Calculated properties

[HSE06 on r2SCAN geometries] amorphous indium-gallium oxide (1:2 In:Ga), Ga atom (bonded to 4 O; 3.83 Å from the defect) at an O vacancy holding one H (charge -1; as H on metal; the missing O was bonded to 1 In and 2 Ga; nearest metals Ga at 1.5 Å, In at 1.6 Å, Ga at 2.3 Å, Ga at 3.3 Å and In at 3.4 Å) (remark: such values missed their lab check; a learned potential made the glass; metals trap two of the electrons, and in HSE06 such forms are almost never as stable as charge +1): ⁷¹Ga quadrupole coupling constant (C_Q) = 10.8 MHz
[r2SCAN on HSE06 geometries] aluminum nitride, substitutional chromium on the aluminum site, charge -2, spin 5/2, about C3v symmetry, nucleus: N with 3 Al at 1.82 Å and 1 Cr at 2.13 Å, 2.13 Å from the atom with the most spin (remark: in a test radical the isotropic part was over 25% off the all-electron value): isotropic ¹⁴N hfcc = -0.63 MHz, nitrogen-14 anisotropic hyperfine parameter (A∥ − a)/2 = -0.25 MHz
[transition-state theory on r2SCAN+rVV10] single Pt adatom on a pseudomorphic Cu monolayer on Pt(111) (remark: not checked against measurements; the program warned about an electronic state; the added element's arrangement is assumed; the prefactor is assumed, and may be tenfold off): rate constant k_hop(25 °C) per path, easiest direction = 3.4e+10 s⁻¹, rate constant k_hop(100 °C) per path, easiest direction = 1.2e+11 s⁻¹
[CCSD(T)//ωB97X-D3(BJ)] gas-phase ion-pair formation e⁻ + CoCl2(NHMe2) → CoCl(NHMe2)⁺ + Cl⁻ + e⁻ (remark: not checked against measurements): 0 K thermochemical limit for the reaction = 7.34 eV
[HISS] Se vacancy with added 2 H near the interface of amorphous Al2O3 on monolayer WSe2, 1.6 Å from interface 1 in monolayer WSe2 (remark: one site in one model; shallow levels aren't counted; includes a wider rearrangement of the stack): thermodynamically stable charge state for a Fermi energy at the VBM of single-layer WSe2 = 2 e, lowest-energy charge state when the Fermi level is at the conduction band edge of the WSe2 monolayer = -2 e
[LAK on r2SCAN geometries] amorphous indium-gallium oxide (2:1 In:Ga), In atom (bonded to 6 O; to 5 O without the defect; 2.65 Å from the defect) at interstitial H (charge +1; as a hydroxyl; nearest metals In at 2.5 Å, In at 2.6 Å, In at 2.8 Å, Ga at 2.9 Å and In at 3.0 Å) (remark: such values missed their lab check, which had only other elements; a learned potential made the glass; includes a lasting rearrangement of the glass): ¹¹⁵In C_Q = -209 MHz
[DFT (r2SCAN)] B-niobia (C2/c, No. 15), argon in an interstitial position: QTAIM charge of the Ar atom with the defect in the +4 charge state = 0.01 e, QTAIM charge of the Ar atom with the defect in the 0 charge state = -0.01 e
[DFT (r2SCAN)] ditungsten nitride (I41/amd, No. 141), substrate-free layer, 0.38 nm thick, parallel to the (101) plane, 6 layers of atoms, both sides ending in W and cut 0.94 Å out from the next N/W plane (remark: not checked against measurements): energy per atom relative to the bulk crystal at 0 K = 1.323 eV/atom, effective surface energy γ_eff at 0 K (excess energy per nominal area) = 3.31 J/m^2
[r2SCAN on r2SCAN+rVV10 geometries] fluorinated wurtzite ZnO(10-10), with 11.9 F per nm², surface O atom (bonded to 4 Zn; 1.6 Å below the adsorbate-free surface's top heavy atom) beside intact adsorbed aniline, coverage 0.75 per nm² (remark: the surface is metastable, as it has a lower form; a bond of the surface opens): Bader charge on O in the ground state = -1.24 e, Q_Bader of O (final state, incl. core-hole charge) = -0.78 e
[r2SCAN+rVV10] fluorinated (-111) facet of m-HfO2 carrying 18.3 F per square nanometre, reaction Hf* + 4 F* + 3 Zn(C2H5)2(g) → Hf vacancy + HfF(C2H5)3(g) + 3 ZnF(C2H5)(g) at a top Hf atom (originally bonded to 6 F; already out on the surface, 6.3 Å from its lattice site), rebuilt surface, 1.31 nm² simulation cell (remark: this method missed its lab check on which materials etch; the surface has many rebuilt forms, and lower ones may exist; the surface is metastable, as it has a lower form): overall reaction energy, normalised to the number of atoms removed = 6.11 eV
[TASK] Sn on Ga's site with added H near the interface of amorphous Al2O3 on β-Ga2O3(-201), 0.5 Å into β-Ga2O3 from interface 1 (remark: one site in one model; a metastable level in HSE06; includes a wider rearrangement of the stack; the same calculation in HSE06 missed its lab check): (+1/0) defect level above EV of β-Ga2O3 = 1.18 eV
[r2SCAN+rVV10] Y-doped layered hexagonal AlN (8.33% of cation sites, layers held flat), lattice-matched in plane to wurtzite (0001), biaxially strained by -3%, one SQS supercell (Al44Y4N48): average Bader charge of Al = 2.49 e, average Bader charge of Y = 2.01 e, average Bader charge of N = -2.45 e
[binary-encounter-Bethe (BEB) theory on Hartree-Fock orbitals with an ωB97M-V threshold] gaseous WCl5(py), name: pentachloro(pyridine)tungsten (remark: not checked against measurements; its ionization threshold is unsure): maximum total EI cross section = 30.2 Å², electron energy at the ionization cross section maximum = 74 eV
[r2SCAN+rVV10//rev-vdW-DF2] SiH3 on the Si-terminated PtSi(011) surface (axes b < a < c) with a precoverage of 6.3 Cl per nm², supercell area of 1.58 nm² (remark: the same calculation in rev-vdW-DF2 missed its lab check on clean surfaces; the surface itself rearranges): formation energy with SiH4(g) and H2(g) as reference states = -0.32 eV, adsorption energy penalty vs. the clean surface (positive = weaker binding) = 0.73 eV
[rev-vdW-DF2] α-cristobalite SiO2(101) with 4.9 single silanols per nm², band of the rock of CH3 bonded to Si (mixed with the antisymmetric Si-C stretch of CH3 bonded to Si; the 2nd highest in wavenumber of 3 such; 2 modes per cell) at the reacting site before the step O-SiMe3* + ZrCl4 → O-ZrCl3* + SiMe3Cl (earlier: SiMe3(NMe2) binds at O-H and loses NMe2 as HNMe2), 1.6 nm² cell (remark: not checked against measurements): out-of-plane IR intensity per cell = 0.3 km/mol
[DFT (r2SCAN)] bixbyite indium sesquioxide, pair made of substitutional aluminum on the indium site and substitutional molybdenum on the indium site, Q = +3 e, one In site with CN = 6, d(In–O) = 2.18 Å, the other with CN = 6, d(In–O) = 2.13–2.23 Å: O Bader charge (one atom, 1.0 Å from the defect center) = -1.11 e, O Bader charge (one atom, 2.3 Å from the defect center) = -1.37 e, O Bader charge (one atom, 2.4 Å from the defect center) = -1.13 e, O QTAIM charge (single atom, 2.5 Å from the defect centre, lower-valued of 2 site types there) = -1.38 e, q_Bader(O) for one atom 2.5 Å from the defect center (higher of 2 distinct values at this distance) = -1.14 e, O Bader charge (one atom, 2.7 Å from the defect center) = -1.38 e
[DFT (PBEsol)] Be-doped rock-salt SrO (4 Be replacing Sr in 16 formula units), one quasirandom arrangement, vanishing stress tensor, sp. gr. P1, pseudocubic directions labeled so that a ≤ b ≤ c (remark: the same calculation in PBEsol on the r2SCAN+rVV10 structure missed its lab check): high-frequency dielectric constant along a = 3.49, high-frequency dielectric constant along b = 3.55, ε∞ (E ∥ c) = 3.48
[hybrid DFT (HSE06)] gallium(III) nitride, pair made of substitutional beryllium on the gallium site and substitutional indium on the gallium site, charge 0, spin 1/2, about C1 symmetry, nucleus: Ga with 4 N at 1.93 to 1.96 Å, 1.94 Å from the atom with the most spin (remark: the isotropic part lacks core polarization): principal value of A(⁶⁹Ga) closest to zero = -95.2 MHz, middle principal value of A(⁶⁹Ga) by magnitude = -95.3 MHz, gallium-69 hyperfine parameter along the principal axis of strongest coupling = -97.1 MHz
[optB86b-vdW on r2SCAN geometries] zirconium (P63/mmc, No. 194), substitutional potassium atom (remark: not checked against measurements): E_sol(K) vs. bulk K = 3.14 eV
[LAK on r2SCAN geometries] amorphous In-Zn oxide (In:Zn = 1:2), O atom (bonded to 1 In and 3 Zn; 2.56 Å from the defect) at an O vacancy holding two H (charge 0; as two H on metals; the missing O was bonded to 2 In and 1 Zn; nearest metals Zn at 1.8 Å, In at 1.9 Å, In at 2.4 Å, In at 3.1 Å and Zn at 3.6 Å) (remark: such values missed their lab check; a learned potential made the glass; the sign means little, as η is near 1): ¹⁷O NMR quadrupolar coupling parameter C_Q = -1.49 MHz
[optB86b-vdW on r2SCAN geometries] niobium trialuminide (I4/mmm, No. 139), substitutional yttrium on the niobium site, rich limits from the elemental reference phases or the onset of spontaneous vacancy formation, neglecting secondary compound phases (remark: not checked against measurements): Y impurity formation energy in the Nb-rich limit, referenced to bulk Y = 1.08 eV, Y impurity formation energy in the Al-rich limit, referenced to bulk Y = -0.60 eV
[r2SCAN+rVV10] polar orthorhombic (Pca21) HfO2 with Mg on 6.25% of the cation sites and compensating vacancies on 3.12% of the O sites, clamped to the polar phase's (111) plane at -2% biaxial strain, in its own lowest orientation, one quasi-random Hf30Mg2O62 cell (remark: not checked against measurements): minimum pseudocubic lattice parameter = 4.994 angstrom, intermediate pseudocubic lattice parameter = 5.019 angstrom, longest pseudocubic lattice parameter = 5.172 angstrom
[CCSD(T)//ωB97X-D3(BJ)] gas-phase dissociative electron attachment e⁻ + Ti(vinyl)4 → Ti(vinyl)3 + C2H3⁻ (remark: not checked against measurements): 0 K thermochemical limit for the reaction = 2.09 eV
[BEEF-vdW on rev-vdW-DF2 geometries] unfunctionalized TiC(100), ordered monolayer of the carboxylic acid C7H6O2 (R-COOH → RCOO* + ½ H2, R = phenyl), packing density 3.57 molecules/nm², 1 per supercell (remark: this kind of calculation missed its lab check; such changes were mostly too negative): change in work function after coating (Δφ) = -0.63 eV